{"compound": "(112̄0)-oriented AlBN₂ surface", "space_group": "P3m1", "system": "8.6 Å slab", "method": "PBEsol", "mean nearest-neighbour distance [Å]": 1.593, "slab thickness between the outermost nuclei [Å]": 7.439, "minimum interatomic distance [Å]": 1.440}
{"compound": "(112̄0)-oriented SnSi₂CGe₂ surface", "space_group": "P3m1", "system": "3.8 Å slab", "method": "HSEsol", "calculated Eg [eV]": 1.18}
{"compound": "(100)-oriented D022 Ni₃V surface", "system": "5.2 Å slab", "method": "PET-OMat-S (machine-learned potential)", "surface energy σ [J/m²]": 2.73}
{"compound": "ordered Ge₀.₁₂₅Si₀.₈₇₅", "space_group": "R3", "system": "Bi replacing Ge, on 1 of 4 sublattice sites", "method": "PBE", "density of states within about 0.4 eV of the Fermi energy [states/eV per atom]": 0.192}
{"compound": "ordered W₀.₅Mo₀.₅O₂", "space_group": "Cm", "system": "two-dimensional structure, 3 monolayers", "method": "HSE06", "electron affinity χ [eV]": 5.42}
{"compound": "(110)-oriented ordered Rb₀.₅Na₀.₅F surface", "space_group": "P4/mmm", "system": "7.9 Å slab", "method": "PBEsol", "ionization energy [eV]": 5.56}
{"compound": "low cristobalite (SiO₂)", "system": "(100) surface plane, 7.6 Å slab", "method": "PBE", "surface energy σ [J/m²]": 0.51, "measured": "SiO2 (phase not stated): mean surface energy 0.287 J/m²"}
{"compound": "In2Al3N5", "space_group": "R-3m", "system": "Sc substituting for In, 1 in 8", "method": "PBE", "calculated largest energy gap near the Fermi level [eV]": 2.157, "calculated E_LUMO − E_HOMO [eV]": 2.157}
{"compound": "(100)-oriented NiPt₂Ti₃Ge₃ surface", "space_group": "I4̄m2", "system": "8.3 Å slab", "method": "PBE", "mean nearest-neighbour distance [Å]": 2.471, "slab thickness between the outermost nuclei [Å]": 6.318, "minimum interatomic distance [Å]": 2.344}
{"compound": "(110)-oriented ordered Sc₀.₆Al₀.₄N surface", "space_group": "C2/m", "system": "11.6 Å slab", "method": "PBEsol", "ionization energy [eV]": 4.64}
{"compound": "MoWSTe₃", "space_group": "P3m1", "system": "neutral interstitial Cu atom, 24-site supercell", "method": "rVV10", "maximum host-atom displacement [Å]": 0.075}
{"compound": "HfO2", "space_group": "P42/nmc", "system": "(100) surface, 7.1 Å film", "method": "PBE", "remark": "doubtful: it includes the strain energy of another functional's geometry", "surface energy σ [J/m²]": 1.08}
{"compound": "bct Sn", "space_group": "I4/mmm", "system": "(100) surface, 7.9 Å film", "method": "PBEsol", "remark": "doubtful", "density of states within about 0.4 eV of the Fermi energy [states/eV per atom]": 0.704}
{"compound": "(101̄0)-oriented ordered Mg₀.₅Zn₀.₅Se surface", "space_group": "R3̄m", "system": "5.5 Å slab", "method": "r²SCAN+rVV10", "remark": "doubtful: it includes the strain energy of another functional's geometry", "surface energy σ [J/m²]": 0.58}
{"compound": "(100)-oriented RuWN surface", "space_group": "P4/nmm", "system": "5.6 Å slab", "method": "PBEsol", "density of states within about 0.2 eV of the Fermi energy [states/eV per atom]": 0.905}
{"compound": "(100)-oriented Ag₂GeS₃ surface", "space_group": "Cmc2₁", "system": "5.8 Å slab", "method": "LAK", "remark": "doubtful: it includes the strain energy of another functional's geometry", "surface energy σ [J/m²]": 0.23}
{"compound": "FeNbSe4", "space_group": "Cm", "system": "sheet, 2 layers", "method": "PBE+D3(BJ)", "remark": "doubtful", "mean nearest-neighbour distance [Å]": 2.440, "thickness between the outermost atoms [Å]": 9.677, "average layer-to-layer distance [Å]": 6.275}
{"compound": "Sr2OS", "space_group": "R-3m", "system": "(11-20) surface, 4.0 Å film", "method": "LDA", "surface energy σ [J/m²]": 0.79}
{"compound": "GeSi5N8", "space_group": "Pm", "system": "neutral Ge interstitial, 28-atom cell, from the pure elements", "method": "BLYP", "remark": "doubtful: it includes the strain energy of another functional's geometry", "formation energy [eV]": 6.49}
{"compound": "NiCo2Si6", "space_group": "P-3m1", "system": "neutral O interstitial, 36-atom cell, from the pure elements", "method": "rSCAN", "remark": "doubtful: it includes the strain energy of another functional's geometry", "formation energy [eV]": -0.49}
{"compound": "NbHfCN", "space_group": "R3m", "system": "Ti replacing Nb, on 1 of 7 sublattice sites", "method": "PBEsol", "density of states within about 0.4 eV of the Fermi energy [states/eV per atom]": 0.317}
{"compound": "TaPtS3Se", "space_group": "P3m1", "system": "As substituting for S (site 2 of 3), 1 in 12", "method": "rev-vdW-DF2", "density of states within about 0.4 eV of the Fermi energy [states/eV per atom]": 0.381}
{"compound": "(001)-oriented Pb₂P₂S₇ surface", "space_group": "C2", "system": "21.8 Å slab", "method": "PBEsol", "ionization energy [eV]": 5.77}
{"compound": "GaAlO3", "space_group": "R3", "system": "Cl substituting for O (site 2 of 2), 1 in 24", "method": "PBEsol", "a-axis length [Å]": 4.986, "c lattice constant [Å]": 14.17, "average bond length at the dopant site (4 nearest neighbors) [Å]": 2.415, "volume change per atom [%]": 5.038}